{"formula": "monoclinic Co2NiPtSi8", "sg": "#12", "xc": "MACE-MPA-0 (machine-learned potential)", "mean atomic volume [Å³ per atom]": 13.9}
{"formula": "monoclinic CGe7Si8", "sg": "#5", "case": "(001) biaxial strain, ε∥ = +1.5%, ε⊥ = 0", "xc": "AM05", "directional harmonic mean hole mass ⟨1/mh*⟩⁻¹ [m_e]": 0.184}
{"formula": "monoclinic Al7As4P3", "sg": "#5", "case": "(001) in-plane biaxial strain of -1%", "xc": "SevenNet-l3i5 (machine-learned potential)", "mean atomic volume [Å³ per atom]": 22.0}
{"formula": "rhombohedral N4Nb2TiZr", "sg": "#160", "case": "(0001) in-plane biaxial strain of -2%", "xc": "optB86b-vdW", "near-Fermi-level density of states (DOS, window half-width ≈ 0.2 eV) [states/eV per atom]": 0.438}
{"formula": "trigonal AlBN3Y", "sg": "#156", "xc": "DFT-PBE", "mean atomic volume [Å³ per atom]": 11.4}
{"formula": "tetragonal germanium dioxide (GeO2)", "sg": "#136", "case": "with the lattice vectors of TiO2", "observed": "unstrained GeO2 (rutile, P42/mnm): band gap = 4.68 eV", "xc": "r²SCAN0", "theoretical energy band gap [eV]": 3.57}
{"formula": "rhombohedral CdO6Sn2Zn", "sg": "#146", "xc": "SevenNet-l3i5 (machine-learned potential)", "incompressibility [GPa]": 130}
{"formula": "orthorhombic CoFe3Ni8", "sg": "#47", "case": "(001) in-plane biaxial strain of -3.6%", "xc": "DFT-PBEsol", "a-axis length [Å]": 3.349, "lattice constant b [Å]": 3.387, "c-axis lattice parameter [Å]": 10.84, "D_calc [g/cm3]": 9.405, "average distance from each atom to its closest neighbor [Å]": 2.381, "shortest bond length from Co to its first coordination sphere [Å]": 2.381}
{"formula": "beta-sodium disulfide", "sg": "#194", "xc": "DFT-PBE", "average electron effective mass [m_e]": 0.51}
{"formula": "LaPd2Ge2", "sg": "I4/mmm", "xc": "DFT-PBE", "near-Fermi-level density of states (DOS, window half-width ≈ 0.2 eV) [states/eV per atom]": 0.566}
{"formula": "Sn2ZrS6", "sg": "P-3m1", "xc": "GLLB-SC", "theoretical Eg^dir [eV]": 2.438}
{"formula": "tetragonal AlAs2Ga2P", "sg": "#119", "xc": "DFT-PBEsol", "directional harmonic mean hole mass ⟨1/mh*⟩⁻¹ [m_e]": 0.172}
{"formula": "monoclinic C6NbTa3Ti2", "sg": "#6", "case": "(001) in-plane biaxial strain of +1.5%", "xc": "DFT-PBE", "mean atomic volume [Å³ per atom]": 11.1}
{"formula": "orthorhombic Al2GaN4Y", "sg": "#25", "xc": "PET-MAD-S 1.6+D3(BJ) (machine-learned potential)", "remark": "without LO-TO splitting", "ω_max(Γ) [1/cm]": 736}
{"formula": "moncheite (platinum ditelluride)", "case": "(10-10) in-plane biaxial strain of -1%", "xc": "PBE+D3(BJ)", "min. optical phonon freq. at Γ (imag. as negative) [1/cm]": 104.2}
{"formula": "monoclinic tungsten diphosphide", "xc": "DFT (r2SCAN)", "near-Fermi-level density of states (DOS, window half-width ≈ 0.2 eV) [states/eV per atom]": 0.245}
{"formula": "trigonal SSe5V2Zr", "sg": "#156", "case": "(0001) in-plane biaxial strain of -1.2%", "xc": "DFT (r2SCAN)", "magnetic moment [μ_B/atom]": 0.23}
{"formula": "trigonal HfN2W", "sg": "#156", "xc": "PET-OMat-S (machine-learned potential)", "min. optical phonon freq. at Γ (imag. as negative) [1/cm]": 100.9}
{"formula": "rhombohedral Ba3GdInS6", "sg": "#167", "observed": "a = 12.072, c = 13.816 Å (K4CdCl6 type)", "xc": "PBE+U", "a-axis length [Å]": 12.21, "c-axis lattice parameter [Å]": 13.95}
{"formula": "tetragonal AsBiNa6", "sg": "#123", "xc": "DFT (LDA)", "mean atomic volume [Å³ per atom]": 23.5}
{"formula": "cubic BaHf2O6Sr", "sg": "#225", "xc": "DFT-PBEsol", "formation energy [eV per atom]": -3.48}
{"formula": "tetragonal NbO6Sr2Ti", "sg": "#123", "case": "(001) in-plane biaxial strain of +1.5%", "xc": "DFT-PBE", "near-Fermi-level density of states (DOS, window half-width ≈ 0.2 eV) [states/eV per atom]": 0.214, "elastic strain energy [meV/atom]": 6.020, "average in-plane normal stress (+ tensile, − compressive) [GPa]": 5.160}
{"formula": "monoclinic yttrium oxide (Y2O3)", "sg": "#12", "case": "with the lattice vectors of La2O3", "observed": "unstrained Y2O3 (Ia-3): band gap = 5.5 eV", "xc": "HSE06@PBE", "theoretical Eg^dir [eV]": 5.139}
{"formula": "thortveitite-type indium disilicate", "case": "at p = 3 GPa", "xc": "DFT-PBEsol", "theoretical Eg^dir [eV]": 2.985}